Q: What does rev-vdW-DF2 give for GeLaZn (space group P6<sub>3</sub>/mmc, hexagonal) (remark: without LO-TO splitting)?
A: The highest Γ-point phonon frequency is 232 cm^-1.

Task: estimate the MACE-MPA-0 (machine-learned potential) result for AlN<sub>6</sub>W<sub>5</sub> (space group P3m1, trigonal) (remark: without LO-TO splitting).
Answer: highest Γ-point phonon frequency 601 cm^-1